Calculations on ZnB₂CSi (Pmn2₁, no. 31) (under uniaxial strain of -1.2% in the [100] direction) with DFT (PBEsol) yield an average volume per atom of 12 Å³/atom.
With DFT (PBEsol), we obtain for rhombohedral CuGaCr$_2$Se$_6$ (R3) a ΔE$_f$ of -0.4 eV per atom.
With PET-OMAD-S (machine-learned potential), we obtain for orthorhombic In$_3$Al$_2$P$_2$Sb$_3$ (Imm2) an isotropic shear modulus μ (Hill approximation) of 22.77 GPa, a VRH Young's modulus of 59.91 GPa, a polycrystalline Poisson's ratio ν (Hill average) of 0.315, a calculated Vickers hardness (empirical relation) of 3.439 GPa, an isotropic aggregate V$_P$ of 4.172 km s⁻¹ and a polycrystalline shear wave velocity of 2.167 km s⁻¹.
With DFT-LDA, we obtain for Cd4HgS5 (Imm2) an average volume per atom of 24 Å³/atom.